Calculated properties

Compound & Symmetry & Method & Volume [A^3/atom] \\
\hline
Ag3 Mg4 Pd2 & P$\bar{3}$m1, no. 164 & r2SCAN & 17 \\
Ge2 O7 Ta2 & Cmc2$_1$, no. 36 & r2SCAN & 13 \\
Ba2 Se1 Te1 & R$\bar{3}$m, no. 166 & r²SCAN+rVV10 & 39 \\
strontium pyroantimonate & Imma, no. 74 & r2SCAN & 14 \\